{"formula": "amorphous In-Ga-Zn-O (In:Ga:Zn = 1:4:1)", "case": "O atom (bonded to 1 In and 2 Ga; 3.33 Å from the defect) at interstitial H (charge -1; as H on metal; nearest metals Ga at 1.5 Å, Ga at 2.6 Å, Ga at 2.6 Å, In at 2.9 Å and Zn at 3.2 Å)", "xc": "HSE06 on r2SCAN geometries", "remark": "such values missed their lab check; a learned potential made the glass; usually not the lowest form at this charge; includes a lasting rearrangement of the glass", "nuclear quadrupole coupling constant C_Q of ¹⁷O [MHz]": 5.60}
{"formula": "β-Si3N4(0001) with 6.0 NH2 and 6.0 NH per nm²", "case": "band of the free N-H stretch of hydrogen-bonded NH2 bonded to Hf and Si (the lower in wavenumber of 2 such; one mode per cell) at the reacting site after the step N-HfCl(NH2)2* + NH3 → N-Hf(NH2)3* + HCl (earlier: HfCl4 binds at N-H and loses Cl as HCl, then NH3 replaces the grafted group's Cl with NH2, releasing HCl (twice)), 1.5 nm² cell", "xc": "rev-vdW-DF2", "remark": "the product may have lower forms", "d_avg of the bonds involved in the stretching mode [Å]": 1.028}
{"formula": "the reaction Ti(CH3CH(CH3)O)2* → Ti(CH3CH(CH3)O)* + CH3CH(CH3)O* on Si/Ti-terminated Ti5Si3(0001)", "xc": "rev-vdW-DF2", "remark": "the saddle has no imaginary mode on a rigid slab; the program warned about an electronic state", "Ti-O bond length in the transition state (breaking bond) [Å]": 3.40, "net atomic Bader charges summed over the adsorbate in the transition state [e]": -0.16, "ΔZPE‡ (forward) [eV]": -0.03}
{"formula": "reactant complex of the gas-phase protolysis Ru(Me-amd)2(CO)2 + CH3OH → Ru(Me-amd)(CH3O)(CO)2 + HMe-amd", "case": "singlet; HMe-amd: N,N'-dimethylacetamidine, Me-amd: N,N'-dimethylacetamidinate", "xc": "ωB97M-V//ωB97X-D3(BJ)", "remark": "not checked against measurements", "ΔH(298 K) relative to separated reactants [kJ mol⁻¹]": -27.6}
{"formula": "beryllium- and tin-codoped wurtzite GaN, with 12.5% and 12.5% of cation sites occupied, respectively", "case": "cell relaxed to zero stress, single Ga₃₆Be₆Sn₆N₄₈ SQS, lowest-energy polarization inversion path found with no imposed uniformity, 48 f.u.", "xc": "DFT (LDA)", "remark": "not checked against measurements", "polarisation switching barrier [meV per formula unit]": 110.9}
{"formula": "GeS₂ with an amorphous structure", "case": "reaction S-S + HCl → S-Cl + H-S of one molecule with one S-S bond, at one 2.06 Å bond picked for a low transition state, with the attacked S bonded to 1 S and 1 Ge, and the leaving S to 2 S at an angle of 107° to the bond", "xc": "rev-vdW-DF2 on r2SCAN+rVV10 geometries", "remark": "barely checked against measurements; a learned potential made the glass; probably about 0.2 eV too low, to judge by coupled cluster on molecules; the highest of 3 saddles; a higher saddle may lie on the way", "saddle-point energy (isolated molecule + pristine glass taken as zero) [eV]": 0.93, "activation energy relative to the molecule's lowest-energy state next to the bond [eV]": 1.05}
{"formula": "amorphous In-Ga-Zn oxide (In:Ga:Zn = 2:1:2)", "case": "O atom (bonded to 1 Ga and 3 Zn; 3.65 Å from the defect) at interstitial H (charge -1; as H on metal; nearest metals Zn at 1.7 Å, Zn at 1.7 Å, In at 3.2 Å, In at 3.2 Å and Zn at 3.5 Å)", "xc": "DFT (r2SCAN)", "remark": "such values missed their lab check; a learned potential made the glass; usually not the lowest form at this charge; the sign means little, as η is near 1", "nuclear quadrupole coupling constant C_Q of ¹⁷O [MHz]": -2.97, "quadrupolar asymmetry": 0.95}
{"formula": "amorphous La2Si2O7", "case": "reaction Si-O + NH3 → Si-NH2 + H-O of one molecule with one Si-O bond, at the bond with the lowest transition state found", "xc": "PBE0-D3(BJ) on r2SCAN+rVV10 geometries", "remark": "barely checked against measurements; a learned potential made the glass; probably about 0.2 eV too low, to judge by coupled cluster on molecules; the search is unsure in glasses with a metal; includes the molecule's move from another atom, where it may react more easily", "activation energy relative to the molecule's lowest-energy state next to the bond [eV]": 0.94}
{"formula": "amorphous indium gallium oxide with an atomic In:Ga ratio of 1:5", "case": "O atom (neighbours Ga at 1.82 Å (which has 4 O), Ga at 1.89 Å (5 O), Ga at 1.89 Å (4 O); 3.89 Å from the defect) at interstitial H (charge -1; as H on metal; nearest metals Ga at 1.6 Å, Ga at 2.3 Å, Ga at 2.4 Å, Ga at 2.9 Å and In at 3.2 Å)", "xc": "LAK on r2SCAN geometries", "remark": "such values missed their lab check; a learned potential made the glass; usually not the lowest form at this charge", "nuclear quadrupole coupling constant C_Q of ¹⁷O [MHz]": 5.37, "quadrupolar asymmetry": 0.39}
{"formula": "4H-silicon carbide", "case": "phosphorus–vacancy defect pair (PSi–VSi), hk configuration on the Si sublattice, M = 3 μB (q = 0) and 2 μB (q = -1), metastable geometry in the -1 charge state", "xc": "HISS", "remark": "the spin is unsure; the carrier moves to other atoms on the way, and a lower barrier may exist; such barriers missed their lab check, and real ones can be far lower", "electron capture barrier from Marcus theory (initial charge state 0) [eV]": 0.78}
{"formula": "hydroxylated m-HfO₂(1̄11) with 2.3 terminal OH, 2.3 bridging OH and 2.3 H₂O per nm²", "case": "reaction O-H* + SiCl4 → O-SiCl3* + HCl (first ligand exchange), simulation cell of area 1.31 nm²", "xc": "HSE06-D3(BJ)//r2SCAN+rVV10", "remark": "other bonds change too", "calculated post-reaction bandgap of the thin slab with surface states included and any volatile product desorbed [eV]": 5.83, "energy of the slab's highest occupied state with respect to vacuum after reaction and desorption of any gaseous byproduct [eV]": -7.59, "vacuum-aligned lowest empty level of the slab after reaction and purge of any gaseous product [eV]": -1.76}
{"formula": "(100)-oriented Si₀.₅Ge₀.₅ with a 2×1 surface whose dimer atoms each carry one Cl", "case": "etch step (*Si)2SiCl2 + HCl(g) → (*Si)SiCl3 + *SiH (HCl breaking the Si-Si back bond; once the site has reacted with 1 Cl2), scission of the 2.33 Å bond at the Si center initially coordinated by Cl (2.04 Å), Cl (2.06 Å), Si (2.33 Å) and Si (2.33 Å), 1.22 nm² cell", "xc": "transition-state theory on rev-vdW-DF2//r2SCAN+rVV10", "remark": "r2SCAN+rVV10 missed its lab check on barriers; includes the strain of a crowded layer; one random arrangement of the alloy", "log10 reaction rate (s⁻¹ per free site, from gas, 1 Torr, 25 °C)": -23.0, "log10 reaction rate (s⁻¹ per free site, from gas, 1 Torr, 250 °C)": -12.1, "log10 reaction rate (s⁻¹ per free site, from gas, 1 Torr, 600 °C)": -6.2, "log₁₀ of the surface reaction rate constant k (s⁻¹) from the adsorbed state at 25 °C": -16.5, "log₁₀ of the surface reaction rate constant k (s⁻¹) from the adsorbed state at 250 °C": -4.7}
{"formula": "α-cristobalite SiO₂(101) slab with 4.9 single Si–OH groups per square nanometer of surface", "case": "reaction O-H* + Ta(NtBu)(NMe2)3 → O-Ta(NtBu)(NMe2)2* + HNMe2 (first ligand exchange), simulation cell of area 1.63 nm²", "xc": "rev-vdW-DF2//r2SCAN+rVV10", "remark": "r2SCAN+rVV10 missed its lab check on barriers; a barrierless path may exist; a lower path may exist", "barrier height ΔE‡ referenced to the adsorbed reactant state [eV]": 0.11, "TS energy relative to isolated reactants [eV]": -0.98, "reverse barrier height measured from the adsorbed product state [eV]": 1.18, "overall activation energy (maximum energy increase from any state to any later state, including desorption) [eV]": 0.88}
{"formula": "barium-doped Hf₀.₅Zr₀.₅O₂ in the polar Pca2_1 phase, Ba on 3.12% of cation sites with compensating V_O on 1.56% of O sites", "case": "film constrained in plane to the (001) net of the polar phase, biaxially strained by +1%, own lowest-energy orientation, alloy modeled by one Zr₁₆Hf₁₅BaO₆₃ SQS", "xc": "HSE06 on r2SCAN+rVV10 geometries", "remark": "not checked against measurements", "energy of the highest filled state with respect to the polar Pca2_1 film's, with the anions as the alignment reference [eV]": -0.02, "ΔE_CBM vs polar Pca21 film (anion alignment) [eV]": 0.06}
{"formula": "orthorhombic (Pca2_1) Hf₀.₅Zr₀.₅O₂(001) ferroelectric capacitor with W(110) electrodes at zero bias", "case": "8-cation-layer monodomain film, cation-ordered, sharp interfaces, bcc W electrodes strained to the film lattice, 1/2 excess F per terminal cation at the top interface, P referenced to cubic fluorite and directed away from the top electrode", "xc": "TASK on r2SCAN+rVV10 geometries", "remark": "not checked against measurements", "normal component of the electric field within the film (negative if directed against the polarisation) [MV/cm]": 3.8}
{"formula": "tetragonal (P42/nmc) HfO2 with La on 12.5% of the cation sites, Si on 6.25% of the cation sites and compensating vacancies on 3.12% of the O sites", "case": "stress-free, one quasi-random Hf26La4Si2O62 cell", "xc": "DFT (LDA)", "remark": "not checked against measurements; the tetragonal cell is distorted, and is tetragonal only on average", "calculated E_g (counting any defect levels) [eV]": 4.0}